Calculated properties

## antifluorite dimagnesium carbide, V_{C} (q = 0), C-rich chemical potentials
r2SCAN results
unrelaxed formation energy: 2.80 eV

## NbFeAs in Pnma, (001) surface, ending in Fe over As
r2SCAN results
outer atoms move out from slab middle (Fe): -0.15 Å